Calculated properties

compound & system & theory & remark & result \\
\hline
clean Ni(111) & ordered monolayer of the thiol C2H6S (R-SH → RS* + ½ H2, R = ethyl) & r2SCAN+rVV10 on rev-vdW-DF2 geometries & this kind of calculation missed its lab check & optimal packing density among 3.85, 4.81 and 5.5 (lowest energy per molecule) 4.81 molecules/nm² \\
unmodified TiN (100) surface & ordered monolayer of the phosphonic acid C6H7O3P (R-PO(OH)2 → RPO3H* + ½ H2, R = phenyl) & optB88-vdW on rev-vdW-DF2 geometries & this kind of calculation missed its lab check & optimal packing density among 3.2, 3.74 and 4.48 (lowest energy per molecule) 3.74 molecules/nm² \\
bare Mo(110) & ordered monolayer of the thiol C12H23F3S (R-SH → RS* + ½ H2, R = 12,12,12-trifluorododecyl) & optB88-vdW on rev-vdW-DF2 geometries & this kind of calculation missed its lab check & optimal packing density among 3.58, 4.09 and 4.77 (lowest energy per molecule) 4.09 molecules/nm² \\
clean Cu(111) & ordered monolayer of the alkyne C10H18 (R-C≡CH → RCC* + ½ H2, R = octyl) & optB88-vdW on rev-vdW-DF2 geometries & this kind of calculation missed its lab check & optimal packing density among 3.64, 4.55 and 5.21 (lowest energy per molecule) 3.64 molecules/nm² \\